Simulation summary

Hf₂ZrIr₉ [P4/mmm, No. 123], Na atom occupying a Hf lattice site (NaHf), 1 in 4 | HSE06 | substitution energy 6.4 eV
Fe₂Pt₂Pd₅ [C2/m, No. 12] | r²SCAN | net moment 1.0 μB/atom